* Al11O15N (No. 8): derived from the RPA on the volume (on r²SCAN's orbitals) density by the RPA 3.642 g/cm³
* CuInSiTe4 (No. 82): derived from the RPA on the volume (on r²SCAN's orbitals) density by the RPA 5.49 g/cm³
* Co3Al (No. 225): derived from the RPA on the volume (on r²SCAN's orbitals) density by the RPA 7.32 g/cm³
* Ba2Ta2O7 (No. 227): derived from the RPA on the volume (on r²SCAN's orbitals) density by the RPA 7.73 g/cm³